{"formula": "SnTiHf2Y4O14", "sg": "C2/m", "xc": "LDA", "remark": "doubtful: it includes the strain energy of another functional's geometry", "alloy formation enthalpy from the R-3m parent compounds Y4Ti3SnO14 and Y4Hf3SnO14 [meV per atom]": 1.593}